When KScSn2O6 (Amm2) (on the lattice of KScTi2O6) is calculated with PBEsol, the calculated smallest direct gap is 3.838 eV.

When Ca3ZnCu2O6 (P2/m) is calculated with SevenNet-0 (machine-learned potential), the volume is 12 Å³/atom.

When CdCu3S2Se2 (P3m1, No. 156) is calculated with PBE, the energy of formation is -0.2 eV/atom.

When cubic Ag2O (biaxial ε_∥ = -0.5%, (001) plane) is calculated with PET-OMat-S (machine-learned potential), the lowest optical phonon at the zone centre (negative if imaginary) is 29.41 cm⁻¹.